Task: estimate the PET-MAD-S 1.6 (machine-learned potential) result for Mg2Cd2HgTe5 (space group Cm, no. 8).
Answer: lowest optical phonon at the zone centre (negative if imaginary) 21.46 cm⁻¹

Task: estimate the RS-DDH result for MoCl6 (space group P-31m, no. 162) (at 2 GPa).
Answer: calculated band gap 1.80 eV